DFT results

HfNbN2 (Pbcm), (110) surface, 8.0 Å film | r2SCAN | mean NN distance 2.139 angstrom | z_max − z_min of the slab's atomic positions 7.273 angstrom | minimum nearest-neighbour distance 2.000 angstrom
Au1 Fe1 Pd2 (No. 123), Oᵢ⁰, 32-site supercell | PBEsol | greatest distance moved by any host atom 0.218 angstrom